DFT results

With HSE, we obtain for a Ni_Fe center (8-fold site) in Fe5Ge3 (P63/mcm, No. 193) (substitution level 1/20) a D(E) averaged from about 0.4 eV below to about 0.4 eV above E_F of 0.343 states/eV per atom, a spin polarization near the Fermi level of -23.41 %, a total spin magnetic moment of the cell of 54.24 Bohr magnetons and a largest local magnetic moment (spin contribution) of 3.170 Bohr magnetons. Calculations on NbAl2Co (Fmmm, No. 69) with r²SCAN yield a D(E) averaged from about 0.4 eV below to about 0.4 eV above E_F of 0.549 states/eV per atom, a spin polarization near the Fermi level of -48.05 %, a largest local magnetic moment (spin contribution) of 2.153 Bohr magnetons and a ΔH_mix relative to NbAl3 (I4/mmm) and NbCo3 (I4/mmm) of 152.3 meV/atom.